First-principles data

crystal & case & theory & remark & C_Q(⁶⁷Zn) [MHz] \\
\hline
a-InGaZnO$_{4}$ (cooling rate 3 K/ps) & Zn atom (bonded to 4 O at 1.90 to 2.06 Å), pristine, quenched model 5 & HSE06 on r2SCAN geometries & such values missed their lab check; a learned potential made the glass & -17.6 \\